DFT results

| formula | symmetry | case | theory | remark | result |
|---|---|---|---|---|---|
| wurtzite GaN | - | Fe_Ga–P_N, charge +1, spin 2, about C3v symmetry, nucleus: Ga with 4 N at 1.92 to 1.98 Å, 2.91 Å from the atom with the most spin, mean of 3 alike | r2SCAN on HSE06 geometries | may be spin-contaminated | e²qQ/h for ⁶⁹Ga 15.4 MHz; Voronoi spin population of the atom 0.004 electrons |
| P21/c ZrO2 with 3.12% of the cations replaced by Ge and 3.12% by Sn | - | zero stress, one Zr30GeSnO64 special quasirandom structure (SQS) | HSE | - | mean strain-clamped static permittivity, electronic plus ionic 19.3; lowest eigenvalue of the clamped static dielectric tensor 16.4; middle principal static relative permittivity at fixed strain 19.7; largest principal low-frequency dielectric constant, clamped (fixed strain) 21.7 |
| hexagonal La2O3 | P-3m1 | Y on La's site next to interstitial H, charge 0, spin 1/2, about Cs symmetry | DD-PBE0 on HSE06 geometries | this charge is never the stable one | total spin-up minus spin-down population of the H atoms 0.64 electrons; total spin-up minus spin-down population of the La atoms 0.00 electrons; total spin-up minus spin-down population of the O atoms 0.36 electrons; total spin-up minus spin-down population of the Y atoms 0.00 electrons |
| wurtzite ZnO | P63mc | As_O defect, M_tot = 1 μ_B at q = 0, M_tot = 0 μ_B at q = -1 | DD-r2SCAN | such values missed their lab check | vertical emission energy for recombination of a conduction band electron with the defect in charge state 0 0.26 eV; vertical optical ionization energy, electron to the conduction band, initial charge state -1 1.58 eV; vertical emission energy for radiative capture of a hole by the defect in charge state -1 1.77 eV; vertical optical ionization energy, hole to the valence band, initial charge state 0 3.09 eV |
| monoclinic ZrO2 | P21/c | C on O's site next to N on O's site, charge +2, spin 1/2, on the O site with 3 Zr at a mean 2.09 Å and the O site with 3 Zr at a mean 2.09 Å, about C1 symmetry, nucleus: Zr with 5 O at 2.06 to 2.18 Å, 1 N at 2.28 Å and 1 C at 2.29 Å, 2.29 Å from the atom with the most spin | r2SCAN on HSE06 geometries | not checked against measurements | quadrupole interaction constant eQV_zz/h for zirconium-91 33.1 MHz |
| clean Pt(111) surface | - | F atom (bonded to C; one of 6 alike) of intact adsorbed hexafluoroacetylacetone (enol), adsorbed at an areal density of 0.94/nm² | RPBE ΔSCF on r2SCAN+rVV10 geometries | its lab check passed, but had no case like this | F 1s binding energy (referenced to the Fermi level, calibrated to one measured line) 686.77 eV |
| an As vacancy near the interface of pseudomorphic In0.5Ga0.5P on GaAs(001) | - | 7.7 Å into the GaAs from interface 1, at a site bonded to 4 Ga | HSE | one site in one model; the defect moves or rebonds away from this site; not converged with the cell's size; this method missed its lab check; includes rebonding | ΔQ = (Σ m_i ΔR_i²)^½ between charge states -1 and -3 21.5 amu^½ Å |
| 4H-SiC | P63mc | B on Si's site next to Mg on Si's site, on the quasi-cubic site of Si and the quasi-cubic site of Si, net spin 2 μB at charge +1 and 3 μB at charge 0 | HSE06 + one-dimensional multiphonon theory | the spin is unsure; a lower electronic state was found; from an extrapolated curve; other routes probably dominate; such values missed their lab check badly, and real capture can be far faster | direct multiphonon electron capture cross-section at room temperature, charge state +1 1.2e-15 cm²; direct multiphonon electron capture cross-section at 150 K, charge state +1 1.4e-15 cm²; direct multiphonon electron capture cross-section at 450 K, charge state +1 1.2e-15 cm²; direct multiphonon electron capture coefficient at room temperature for the defect in charge state +1 2.3e-08 cm³/s; activation energy of the electron capture cross-section near 300 K, charge state +1 0.00 eV |
| amorphous Ga-Zn mixed oxide with a molar Ga-to-Zn ratio of 1:5 | - | O atom (bonded to 1 Ga and 2 Zn; to 1 Ga and 3 Zn without the defect; 2.64 Å from the defect) at an O vacancy (charge +2; the missing O was bonded to 1 Ga and 3 Zn; nearest metals Ga at 2.0 Å, Zn at 2.1 Å, Zn at 2.6 Å, Zn at 2.7 Å and Ga at 3.2 Å) | r²SCAN | such values missed their lab check; a learned potential made the glass | ¹⁷O NMR quadrupolar coupling parameter C_Q 5.27 MHz; EFG asymmetry parameter η 0.23 |
| Te-substituted 2H-WSe2 (P63/mmc, 6.25% of the Se sublattice, 2.0×10²¹ dopants/cm³) | - | bulk layered host at its undoped r2SCAN+rVV10 lattice constants, regularly spaced neutral dopants, without spin-orbit effects | r2SCAN on r2SCAN+rVV10 geometries | not checked against measurements | cell volume times rms matrix element of the dopant potential between conduction states separated by 1.10 Å⁻¹ and lying 0.03 eV from the band edge 12 eV Å³ |
| reaction Hf(HN(CH3)2)(N(CH3)2)2Cp(NH)* → Hf(N(CH3)2)2Cp(NH)* + HN(CH3)2* on Hf/N-terminated HfN(100) | - | - | rev-vdW-DF2 | this method missed its lab check; the barrier may be far too high, as the path may not begin at the reactant's lowest pose; no saddle, as the path falls straight to the products | energy of the highest point on the proposed path relative to the adsorbed reactant 0.78 eV |
| rutile TiO2 | P42/mnm | Cr on Ti's site, net spin 0 μB at charge +2 and 1 μB at charge +1 | DD-r2SCAN + one-dimensional multiphonon theory with HSE06 coupling | a lower electronic state was found; depends on the cell's size; the host also self-traps holes; other routes probably dominate; such values missed their lab check badly, and real capture can be far faster | direct MPE hole capture cross section at room temperature (initial charge +1) 6.7e-19 cm² |